Simulation summary

Calculations on the band of the antisymmetric deformation of CH3 bonded to N (4 modes per cell) at the reacting site after the step O-HfCl3* + Me2NNH2 → O-HfCl2(NHNMe2)* + HCl (earlier: HfCl4 binds at O-H and loses Cl as HCl) on (101)-oriented alpha-cristobalite SiO2 with 4.9 Q3 Si-OH surface sites per nm² (1.6 nm² supercell) with PBEsol (remark: not checked against measurements; the product may have lower forms; rough, from few k-points) yield a per-cell infrared absorption intensity summed over x and y in the surface plane of 24 km/mol.